With PBEsol+D3, we obtain for ordered GaTe<sub>0.25</sub>Se<sub>0.75</sub> (Cm) (remark: doubtful: it includes the strain energy of another functional's geometry) a formation energy of -0.50 eV/atom.

Calculations on AlAs<sub>4</sub>Ga<sub>2</sub>In (P-42m) with HSE (remark: doubtful: the result may have an error that comes from the set-up or the analysis) yield a bulk modulus of 76 GPa.

With r²SCAN, we obtain for CuGdO<sub>3</sub> (R-3c) a net magnetic moment of 1.39 μB/atom.

Calculations on CrNiPd<sub>6</sub> (P4/mmm) with GGA-PBEsol (remark: not the ground state; doubtful) yield a lowest optical phonon at the zone centre (negative if imaginary) of 59.46 cm⁻¹.

With GGA-PBEsol, we obtain for AuPt<sub>5</sub> (P-62m) a density of 21.03 g/cm³, a mean distance to the nearest neighbour of 2.742 Å, a lattice constant a of 4.776 Å, a lattice constant c of 4.687 Å and a mean distance from the Au site to its 12 nearest neighbours of 2.805 Å.

Calculations on manganese perrhenate (P-3m1) (biaxial ε<sub>∥</sub> = +1%, (0001) plane) with rVV10 (remark: not the ground state) yield a largest spin moment on one atom of 4.168 μB, an energy relative to the unstrained cell of 0.566 meV/atom and a mean in-plane stress, positive in tension of 0.557 GPa.

Calculations on Ni<sub>2</sub>RhW (P4/mmm) with GGA-PBEsol yield a lowest optical phonon at the zone centre (negative if imaginary) of 133.7 cm⁻¹.

With GGA-PBEsol, we obtain for AgAuK<sub>2</sub>O<sub>2</sub> (C2/m) a shear modulus (Hill average) of 6.90 GPa, a Young's modulus (Hill average) of 18.01 GPa, a Poisson's ratio (Hill average) of 0.305, a longitudinal speed of sound in a polycrystal of 2.347 km/s and a transverse speed of sound in a polycrystal of 1.243 km/s.

Calculations on IrMn<sub>2</sub>O<sub>4</sub> (Cmmm) with GGA-PBEsol yield a density of states within about 0.4 eV of the Fermi level of 0.284 states/eV per atom, a spin polarisation near the Fermi level of 62.25 % and a largest spin moment on one atom of 3.794 μB.

Calculations on Fr2ZrH6 (P-3m1) with PET-MAD-S 1.6+D3(BJ) (machine-learned potential) yield an elastic constant C44 of 10.01 GPa, a Poisson's ratio (Hill average) of 0.273, a longitudinal speed of sound in a polycrystal of 2.311 km/s, a transverse speed of sound in a polycrystal of 1.292 km/s and an elastic Debye temperature of 156.8 K.

Calculations on calcium dicarbide (I4/mmm) (at p = 8 GPa) with GW (G₀W₀@PBE) yield a calculated band gap of 2.35 eV.

With BLYP, we obtain for Nb<sub>2</sub>RuTaW<sub>4</sub> (R-3m) a calculated band gap of 0.00 eV.

Calculations on LiTcO4 (Cmcm) with r²SCAN (remark: doubtful) yield a hole mass (harmonic mean over directions) of 1.428 m_e.

With r²SCAN, we obtain for AgAlBaF<sub>6</sub> (P312) (at p = 6 GPa) (remark: doubtful) a hole mass (harmonic mean over directions) of 7.050 m_e.

Calculations on V2WSi6 (C222) with rMS-RPBEl (remark: doubtful: it includes the strain energy of another functional's geometry) yield a formation energy of -0.41 eV/atom.

Calculations on Sn2ZrS3Te3 (P3m1) with mBEEF yield a density of states within about 0.2 eV of the Fermi level of 0.206 states/eV per atom.